wurtzite CdSe in P6₃mc, no. 186, Clᵢ by r2SCAN+rVV10 -> net atomic charge of Cl from Bader analysis, defect charge state -1 -0.72 e
InGaZnO₄ in a low-density amorphous state at 4.75 g/cm³, In atom (bonded to 5 O; 3.30 Å from the defect) at an O vacancy holding two H (charge 0; as two H on metals; the missing O was bonded to 2 In, 1 Ga and 1 Zn; nearest metals Zn at 2.0 Å, Ga at 2.4 Å, In at 2.5 Å, In at 2.5 Å and Ga at 3.3 Å) by r2SCAN meta-GGA (remark: not checked against measurements; a learned potential made the glass; with the core hole its sign may differ) -> initial-state indium 1s core-electron binding energy minus its mean value in the film without defects -0.25 eV, In 1s BE shift (initial state only, same atom, defective minus pristine) 0.01 eV
extra zinc atom in a borosilicate glass with four B to 15 Si atoms, q = 0, average of the lowest-energy sites of the cells by PBEsol on r2SCAN geometries (remark: not checked against measurements; the glass is a bond-switching model) -> dissolution energy relative to bulk Zn 1.51 eV, solution energy (atomic Zn reference) -0.08 eV
Ia-3 In₂O₃ with 9.5×10²⁰ Al atoms/cm³ occupying 3.12% of the In positions, charge-neutral periodic doping, site bonded to 6 oxygen atoms, cell fixed to the undoped r2SCAN lattice, dopant site symmetry -3, no spin-orbit interaction by r2SCAN meta-GGA (remark: not checked against measurements; another form is close in energy, and other methods may prefer it) -> rms electron–impurity matrix element times supercell volume at momentum transfer 0.62 Å⁻¹, 1.21 eV from the band edge 22 eV Å³
amorphous Al2O3 with 7.2 F per nm², Cl atom (bonded to Ta, and to Al of the surface; Cl-Ta 2.72 Å, Cl-surface Al 2.31 Å) of intact adsorbed TaCl5, coverage 0.90 per nm² by r2SCAN ΔSCF on r2SCAN+rVV10 geometries (remark: its lab check passed, but had no case like this; one small patch, and a learned potential made the glass; the surface is metastable, as it has a lower form; a bond of the surface opens) -> binding energy Eb of the chlorine 2p3/2 level with respect to the vacuum level of the surface without adsorbates (calibrated to one measured line) 205.34 eV
product complex for the gas-phase silylation reaction MoO₂F₂ + SiH₂Cl₂ → MoO₂(SiHCl₂)F + HF, singlet state by ωB97X-D3(BJ) -> entropy difference ΔS vs. free reactants (298 K, 1 bar) -144.6 J/(mol K), net charge of the first reactant fragment from Hirshfeld population analysis -0.18 e
wurtzite BeO, Si_Be, q = +2, defect density 1×10²⁰ cm⁻³, without phonon-carrier scattering, orientational average by PBEsol (partly with r2SCAN force constants) + T-matrix and Boltzmann transport (remark: the same calculation in r2SCAN missed its lab check on dopants that give free carriers; the defect's scattering is probably a little low; the force constants are rough) -> phonon thermal conductivity at room temperature with defect-induced force-constant changes but no mass difference 251 W/(m K)
Si-terminated fluorite CoSi2(111) / about 10 Å of melt-quenched TaN / Si-terminated fluorite CoSi2(111) junction, mean of 3 small samples, listed from the bottom up, close-packed rows parallel, the two leads aligned by r2SCAN + Landauer transport (remark: this method missed its lab check on sharp joins of pure metals; a learned potential made the glass) -> AR 6.00 fΩ m²
La/F co-substituted anatase TiO₂ with 2 La on the Ti sublattice and 2 F on the O sublattice per 8 f.u., stress-free P-1 cell, most stable atomic arrangement found, axes from the ideal anatase unit cell (a ≤ b) by GGA-PBEsol (remark: not checked against measurements; the anatase cell is partly reconstructed) -> lattice parameter a 3.734 Å, lattice constant b 3.787 Å, lattice parameter c 10.987 Å, cell volume per formula unit 38.45 Å^3, maximum lattice angle deviation from 90° 7.9 degrees
R3c-LiTaO₃, 180° wall on (10-10), 180° X wall, εxx = εyy = -2%, z ∥ polar axis by r2SCAN+rVV10 (remark: not checked against measurements) -> polarization change across the domain wall 132.2 μC/cm2, lattice expansion perpendicular to the wall plane 1 pm, largest Bloch-like polar displacement in the wall 0.000 Å
gas-phase reaction Cr(C2Me2)(CO)5 → Cr(CO)5 + butyne, C2Me2: 2-butyne, butyne: 2-butyne by a collision-limit estimate on PBE0-D3(BJ) (remark: not checked against measurements) -> log10 of the upper-bound first-order rate constant (s⁻¹) in the high-pressure limit at 200 °C 7.2, log10 of the upper-bound first-order rate constant (s⁻¹) in the high-pressure limit at 300 °C 9.2, log10 of the upper-bound first-order rate constant (s⁻¹) in the high-pressure limit at 400 °C 10.5
RhSi in Pnma, no. 62, suspended 0.62 nm diameter [001]-oriented nanowire, 14 atoms/cell, cell formula Rh₇Si₇ by r2SCAN meta-GGA (remark: not checked against measurements) -> formation energy per atom relative to the parent bulk crystal at 0 K 1.209 eV/atom, energy relative to bulk, normalised to the nominal surface area (T = 0 K) 2.19 J/m²
t-HfO₂:Al (P42/nmc) with 6.25% Al on the cation sublattice and 1.56% charge-compensating V_O on the O sublattice, coherent with the (111) plane of the polar phase at 0% biaxial strain, in its own most stable orientation, one SQS supercell (Hf₃₀Al₂O₆₃) by r2SCAN meta-GGA (remark: not checked against measurements; the tetragonal cell is distorted, and is tetragonal only on average) -> average high-frequency dielectric constant ε∞ 4.59
hydroxylated monoclinic ZrO₂(-111) facet bearing 4.5 bridging OH groups per square nanometer, reaction O-[C3H9Si]* + MoO2Cl2 → O-MoO2Cl* + [C3H9Si]Cl at a full inhibitor layer of (dimethylamino)trimethylsilane (bound by SiMe3(NMe2) + H* → SiC3H9* + C2H7N; 3.0 per nm²), slab cell with a surface area of 1.33 nm² by r2SCAN+rVV10 -> d(Si–Cl) of the reacting pair at the TS 2.41 Å, d(Mo–O) of the reacting pair at the TS 1.86 Å, d(Si–O) of the reacting pair at the TS 1.91 Å, d(Mo–Cl) of the reacting pair at the TS 2.52 Å
freestanding (001)-oriented tetragonal HfO₂ (P42/nmc) thin film with a thickness of 6 cation layers, Miller indices referred to a 3.6 × 3.6 × 5.2 Å cell, 3 H₂O adsorbed per 25 Å² surface cell on each side by LDA on r2SCAN+rVV10 geometries (remark: the same calculation in r2SCAN+rVV10 missed its lab check; the film left that phase as it relaxed, and what it became depends on the search) -> E_ads per H₂O on the clean slab (negative if exothermic) -1.629 eV
the reaction Mo((CH3)3CN)2Cl2(g) + 9 H2O2(g) → Mo(s) + 2 CH3CN(g) + 4 CO(g) + 2 HCl(g) + 14 H2O(g) by ωB97M-V with measured sublimation enthalpies (remark: this method missed its lab check) -> ΔHr at 298 K -23.82 eV